Computed values

We ran hybrid DFT (HSE06) on Sn3Pb2Si3 (Amm2) and found that its V/N is 30.2 Å³ per atom.
When orthorhombic lanthanum scandium indium nitride (LaScInN₃) (Imm2) is calculated with mBEEF, the conduction-band effective mass is 0.27 m₀.